Calculated properties

- amorphous InGaZnO4 with a low mass density of 5.24 g cm⁻³, O atom (neighbours Ga at 1.82 Å (which has 4 O), Ga at 1.85 Å (4 O), Ga at 2.01 Å (4 O); 2.6 Å from the defect) at interstitial H (charge -1; as H on metal; nearest metals Ga at 1.6 Å, In at 2.7 Å, Ga at 2.7 Å, Ga at 2.9 Å and Zn at 2.9 Å): DFT-r2SCAN (remark: such values missed their lab check; a learned potential made the glass; usually not the lowest form at this charge) ¹⁷O quadrupolar coupling constant C_Q 5.12 MHz, EFG asymmetry parameter η 0.72